Simulation summary

formula & space group & theory & CIELAB lightness L* & CIE a* & b* coordinate in CIELAB colour space & C* value in CIELAB color space \\
\hline
rhombohedral Zn2Ga3Al6 & R-3m & r²SCAN & 96 & 1 & 0.00 & 1 \\
monoclinic La2Cu3Au2 & C2/m & r²SCAN & 79 & 4 & 10 & 11 \\
orthorhombic Hf5ZrIn6 & Cmmm & r²SCAN & 75 & 1 & 3 & 3 \\
orthorhombic Cu5Au & Amm2 & r²SCAN & 85 & -1 & 6 & 6 \\
cubic CaLaCuAg & F-43m & r²SCAN & 73 & -15 & 4 & 15 \\
orthorhombic Sr2AlGe & Amm2 & r²SCAN & 70 & 7 & -3 & 8 \\
hexagonal Y3Mg3Cu2Ag & P-62m & r²SCAN & 85 & -2 & 10 & 10 \\
CaPdAgAu & I-4m2 & r²SCAN & 76 & 5 & 6 & 8 \\
AlGe & Cm & r²SCAN & 75 & 2 & -6 & 6 \\
rhombohedral LaMgPd4Ga2 & R-3m & r²SCAN & 81 & 2 & 13 & 14 \\
Ag2ZnAl & Imm2 & r²SCAN & 85 & 1 & 0.00 & 1 \\
Sc4PdZnGa2 & R-3m & r²SCAN & 74 & 1 & 3 & 3 \\
ZrMnFeP2 & I-4m2 & r²SCAN & 71 & 2 & 1 & 2 \\
Sr3Mg2Ag4 & C2/m & r²SCAN & 89 & -1 & 4 & 4 \\
monoclinic La2Ir2Sn & C2/c & r²SCAN & 75 & 1 & 1 & 2 \\
monoclinic ScPd4Sn & C2/m & r²SCAN & 77 & 4 & 7 & 8 \\